HSE06 ΔSCF on r2SCAN+rVV10 geometries predicts that a surface Hf atom (bonded to 6 O, and to Cl of the adsorbate; 3.1 Å below the adsorbate-free surface's top heavy atom) beside intact adsorbed HfCl4 on amorphous HfO2 with 6.7 OH per nm² (coverage 0.84 per nm²) (remark: its lab check passed, but had no case like this; one small patch, and a learned potential made the glass; less sure for a transition metal in a compound) has a binding energy offset of the hafnium 4f7/2 photoemission peak from the substrate's own peak of 0.59 eV.